DFT results

Compound  Symmetry  System  lab value  Method  Remark  Result
matlockite-type BaFCl  P4/nmm, no. 129  +2.4% shear strain between [001] and [110]  -  HLE16  -  calculated smallest direct gap 6.872 eV
Ga7P5Sb2  R3m  -  -  PET-MAD-S 1.6 (machine-learned potential)  -  shear modulus (Hill average) 41.15 GPa; Young's modulus (Hill average) 102.6 GPa; elastic constant C11 125.2 GPa; elastic constant C12 38.98 GPa; elastic constant C13 33.39 GPa; elastic constant C33 146.4 GPa
HfZrTiS6  P3m1, no. 156  -  -  HSE06+D3(BJ)  -  calculated band gap 0.96 eV
SrNi3ZnAl  P2/m, no. 10  -  -  MACE-MPA-0 (machine-learned potential)  without LO-TO splitting  highest zone-center phonon 280 cm⁻¹
In2Ga5AlAs8  P3m1, no. 156  -  -  DFT-HSE06  doubtful: it includes the strain energy of another functional's geometry  formation energy -0.44 eV per atom
HfPt3S8  P-3m1, no. 164  -3% biaxial strain in the (0001) plane  -  rVV10  without LO-TO splitting  highest zone-center phonon 336 cm⁻¹
Ag2AuAsSe4  I-4, no. 82  -  -  DFT-PBEsol  -  formation energy 0.02 eV per atom
In2CCl2  P-3m1  -  -  revTPSS  -  formation energy -0.17 eV per atom
TiTaMo2  F-43m, no. 216  -  -  PET-OMat-S (machine-learned potential)  -  longitudinal speed of sound in a polycrystal 4.711 km/s; transverse speed of sound in a polycrystal 1.747 km/s; elastic Debye temperature 232.4 K
Ge3Si2C  I-4m2, no. 119  at 10 GPa  -  GFN1-xTB (tight binding)  -  density of states within about 0.2 eV of the Fermi level 0.061 states/eV per atom
Mn2PdGe  P4/mmm, no. 123  -  -  PET-OMat-S (machine-learned potential)  -  elastic constant C44 82.90 GPa; Poisson's ratio (Hill average) 0.284; longitudinal speed of sound in a polycrystal 4.383 km/s; transverse speed of sound in a polycrystal 2.406 km/s; elastic Debye temperature 332.3 K
PdCuIn4  I422, no. 97  -  -  DFT-r2SCAN  -  phonon-limited resistivity at 300 K 11.8 μΩ cm
A15 tungsten  -  -2.4% biaxial strain in the (110) plane  unstrained W (β, Pm-3n): band gap 0 eV (a metal, no gap)  DFT-HSE06  -  calculated band gap 0.00 eV
Au2MgSiO4  C2/m, no. 12  -  -  PBEsol+D3(BJ)  -  volume 11.1 Å³ per atom
Sc4As3S  Cmmm, no. 65  +1% biaxial strain in the (001) plane  -  DFT-PBEsol  -  volume 19.4 Å³ per atom
SnGe6Si  R3m, no. 160  -  -  DFT-HSE06  doubtful  calculated band gap 0.23 eV
TeSe2  C2/m, no. 12  +2% uniaxial strain along [001], other dimensions held  -  r2SCAN+D4  -  energy relative to the unstrained cell 2.351 meV/atom; uniaxial stress, positive in tension 1.414 GPa
Zr4N3  R-3m  -  -  rev-vdW-DF2  -  density of states within about 0.2 eV of the Fermi level 0.584 states/eV per atom
Cu2InGaO4  Pmma, no. 51  -  -  DFT-PBEsol  -  lowest optical phonon at the zone centre (negative if imaginary) 42.79 cm⁻¹; mean lattice thermal conductivity at 300 K 12.90 W/(m K); mean lattice thermal conductivity at 300 K with a single isotope of each element 13.00 W/(m K)
BaSrZn  F-43m, no. 216  -  -  rev-vdW-DF2  -  density of states within about 0.2 eV of the Fermi level 1.427 states/eV per atom; mean Fermi velocity 2.950 10⁵ m/s
RbLiTe  P-6m2, no. 187  -  -  AM05  -  calculated band gap 2.01 eV
MgAg2GeSe4  I-4, no. 82  -  -  DFT-r2SCAN  -  electron effective mass 0.14 electron masses
3R-niobium diselenide  R3m, no. 160  -  -  r2SCAN+D3(BJ)  -  density of states within about 0.4 eV of the Fermi level 0.712 states/eV per atom; highest zone-centre vibration of the computed cell 284.6 cm⁻¹
VNbCSn  P-6m2, no. 187  -  -  PET-MAD-S 1.6 (machine-learned potential)  -  elastic constant C44 88.51 GPa; Poisson's ratio (Hill average) 0.260; longitudinal speed of sound in a polycrystal 5.573 km/s; transverse speed of sound in a polycrystal 3.175 km/s; elastic Debye temperature 429.4 K